{"compound": "Sr2ScInTe4", "space_group": "#10", "method": "PET-OMat-S (machine-learned potential)", "cell volume per atom [Å³ per atom]": 34}
{"compound": "CuAgB2Se4", "space_group": "I-4", "system": "+1% biaxial strain in the (001) plane", "method": "GGA-PBEsol", "E_strained − E_unstrained [meV per atom]": 1.076, "direction-averaged in-plane stress σip (positive for tension) [GPa]": 1.059}
{"compound": "Cu4P3S4", "space_group": "#2", "method": "r²SCAN", "longest center-to-vertex distance in the Cu coordination polyhedron [Å]": 2.922}
{"compound": "SiGe2", "space_group": "#20", "method": "BLYP", "calculated Eg^dir [eV]": 0.774}
{"compound": "TaMoCo", "space_group": "#107", "method": "HSE", "remark": "doubtful", "bulk modulus [GPa]": 214}
{"compound": "SiO2", "space_group": "P21", "system": "+3% shear strain between [100] and [010]", "method": "r²SCAN", "conduction-band effective mass [m₀]": 0.55, "observed": "SiO2 (amorphous): electron mass = 0.5 m_e (film, tunnelling effective mass, thermally grown thin oxide, Fowler-Nordheim tunnelling)"}
{"compound": "GeSi5", "space_group": "#21", "system": "+3% biaxial strain in the (001) plane", "method": "HSE", "cell volume per atom [Å³ per atom]": 21}
{"compound": "Fe3GaN", "space_group": "#63", "system": "+0.5% biaxial strain in the (001) plane", "method": "PBEsol+DMFT", "calculated band gap [eV]": 0.0}
{"compound": "CaIrP", "space_group": "#26", "method": "HSE03", "calculated band gap [eV]": 0.0}
{"compound": "KCaTa2O6", "space_group": "#65", "method": "TPSS", "remark": "doubtful: it includes the strain energy of another functional's geometry", "heat of formation [eV atom⁻¹]": -2.8}
{"compound": "HfMo2CrN4", "space_group": "#156", "method": "GGA-PBEsol", "DOS near EF (about ±0.2 eV) [states/eV per atom]": 0.436, "spin polarization around the Fermi energy [%]": 23.93, "largest local spin magnetic moment μ_spin [μ_B]": 1.323}
{"compound": "ScTiPd6", "space_group": "#123", "method": "HSEsol", "remark": "doubtful", "DOS near EF (about ±0.2 eV) [states/eV per atom]": 0.192}